Calculations on an O atom (bonded to 2 In and 1 Ga; 3.06 Å from the defect) at interstitial H (charge +1; as a hydroxyl; nearest metals In at 2.4 Å, In at 2.6 Å, Ga at 2.9 Å, In at 3.0 Å and Ga at 3.1 Å) in amorphous InGaZnO4 with LAK on r2SCAN geometries (remark: such values missed their lab check; a learned potential made the glass) yield a ¹⁷O NMR quadrupolar coupling parameter C_Q of -3.71 MHz. Calculations on an O atom (bonded to 3 In and 1 Ga; 3.08 Å from the defect) at an O vacancy (charge 0; the missing O was bonded to 3 In; nearest metals In at 1.8 Å, In at 2.0 Å, In at 2.0 Å, Ga at 3.2 Å and In at 3.6 Å) in amorphous In-Ga oxide (In:Ga = 1:1) with LAK on r2SCAN geometries (remark: such values missed their lab check; a learned potential made the glass; the sign means little, as η is near 1) yield a ¹⁷O NMR quadrupolar coupling parameter C_Q of -1.38 MHz. Calculations on an O atom (bonded to 3 In and 1 Zn at 1.95 to 2.25 Å) in amorphous indium gallium zinc oxide with an atomic ratio of In:Ga:Zn = 4:1:1 (melt-quench model no. 1, without defects) with r2SCAN meta-GGA (remark: such values missed their lab check; a learned potential made the glass) yield a ¹⁷O NMR quadrupolar coupling parameter C_Q of -1.86 MHz and an EFG tensor asymmetry of 0.40. With HSE06 on r2SCAN geometries, we obtain for an O atom (bonded to 2 Ga; to 3 Ga without the defect; 1.92 Å from the defect) at interstitial H (charge +1; as a hydroxyl; nearest metals Ga at 2.4 Å, Ga at 2.5 Å, Ga at 2.7 Å, Ga at 3.1 Å and Ga at 3.3 Å) in glassy Ga2O3 (remark: such values missed their lab check; a learned potential made the glass; includes a lasting rearrangement of the glass) a ¹⁷O NMR quadrupolar coupling parameter C_Q of 5.70 MHz. With LAK on r2SCAN geometries, we obtain for an O atom (bonded to 1 In, 1 Ga and 1 Zn; 3.77 Å from the defect) at interstitial H (charge +1; as a hydroxyl; nearest metals In at 2.6 Å, In at 2.7 Å, In at 2.7 Å, Zn at 2.9 Å and Ga at 3.0 Å) in amorphous In-Ga-Zn oxide (In:Ga:Zn = 3:1:2) (remark: such values missed their lab check; a learned potential made the glass; the structure isn't a minimum in HSE06) a ¹⁷O NMR quadrupolar coupling parameter C_Q of 4.50 MHz. Calculations on an O atom (bonded to 2 In, 1 Ga and 1 Zn; 3.32 Å from the defect) at an O vacancy (charge +2; the missing O was bonded to 1 In and 2 Ga; nearest metals Ga at 2.6 Å, In at 2.7 Å, Ga at 2.8 Å, Zn at 3.3 Å and Ga at 3.3 Å) in amorphous indium gallium zinc oxide with an atomic ratio of In:Ga:Zn = 2:1:2 with HSE06 on r2SCAN geometries (remark: such values missed their lab check; a learned potential made the glass) yield a ¹⁷O NMR quadrupolar coupling parameter C_Q of 3.27 MHz. Calculations on an O atom (bonded to 1 In and 2 Ga; 3.82 Å from the defect) at interstitial H (charge +1; as a hydroxyl; nearest metals Ga at 2.4 Å, Ga at 2.5 Å, Ga at 2.5 Å, Ga at 2.7 Å and In at 3.2 Å) in amorphous indium gallium zinc oxide with an atomic ratio of In:Ga:Zn = 1:3:2 with r2SCAN meta-GGA (remark: such values missed their lab check; a learned potential made the glass) yield a ¹⁷O NMR quadrupolar coupling parameter C_Q of 5.07 MHz and an EFG tensor asymmetry of 0.33. With HSE06 on r2SCAN geometries, we obtain for an O atom (neighbours Zn at 1.93 Å (which has 4 O), Zn at 1.96 Å (4 O), Zn at 2.00 Å (4 O), In at 2.29 Å (5 O); 2.48 Å from the defect) at an O vacancy (charge +2; the missing O was bonded to 1 In, 1 Ga and 2 Zn; nearest metals Zn at 2.1 Å, Zn at 2.1 Å, In at 2.4 Å, Ga at 2.6 Å and In at 3.0 Å) in amorphous indium gallium zinc oxide with an atomic ratio of In:Ga:Zn = 2:1:3 (remark: such values missed their lab check; a learned potential made the glass) a ¹⁷O NMR quadrupolar coupling parameter C_Q of -1.36 MHz and an EFG tensor asymmetry of 0.81. With HSE06 on r2SCAN geometries, we obtain for an O atom (bonded to 4 In; 2.34 Å from the defect) at interstitial H (charge -1; as a hydroxyl; nearest metals Ga at 2.4 Å, In at 2.6 Å, In at 2.6 Å, Ga at 2.8 Å and In at 2.9 Å) in a-InGaO (In:Ga = 2:1) (remark: such values missed their lab check; a learned potential made the glass; metals trap two of the electrons, and in HSE06 such forms are almost never as stable as charge +1) a ¹⁷O NMR quadrupolar coupling parameter C_Q of 2.07 MHz. With HSE06 on r2SCAN geometries, we obtain for an O atom (bonded to 1 In, 1 Ga and 1 Zn; 3.91 Å from the defect) at an O vacancy (charge 0; the missing O was bonded to 1 In, 1 Ga and 1 Zn; nearest metals Ga at 1.4 Å, In at 1.8 Å, Zn at 2.4 Å, Zn at 3.2 Å and Zn at 3.3 Å) in amorphous In-Ga-Zn oxide (In:Ga:Zn = 1:1:2) (remark: such values missed their lab check; a learned potential made the glass) a ¹⁷O NMR quadrupolar coupling parameter C_Q of 5.55 MHz. With LAK on r2SCAN geometries, we obtain for an O atom (bonded to 1 Ga and 3 Zn; 2.68 Å from the defect) at an O vacancy (charge 0; the missing O was bonded to 1 Ga and 2 Zn; nearest metals Zn at 1.4 Å, Ga at 1.5 Å, Zn at 2.2 Å, Ga at 3.2 Å and Ga at 3.5 Å) in a-GaZnO (Ga:Zn = 1:2) (remark: such values missed their lab check; a learned potential made the glass) a ¹⁷O NMR quadrupolar coupling parameter C_Q of 2.38 MHz. Calculations on an O atom (bonded to 1 In, 2 Ga and 1 Zn; 3.44 Å from the defect) at an O vacancy holding one H (charge -1; as H on metal; the missing O was bonded to 1 Ga and 2 Zn; nearest metals Zn at 1.6 Å, Ga at 1.6 Å, Zn at 2.2 Å, Zn at 2.6 Å and In at 3.3 Å) in amorphous indium gallium zinc oxide with an atomic ratio of In:Ga:Zn = 2:1:1 with HSE06 on r2SCAN geometries (remark: such values missed their lab check; a learned potential made the glass; the structure isn't a minimum in HSE06; it may ionize in a larger cell; metals trap two of the electrons, and in HSE06 such forms are almost never as stable as charge +1; the sign means little, as η is near 1) yield a ¹⁷O NMR quadrupolar coupling parameter C_Q of 3.87 MHz.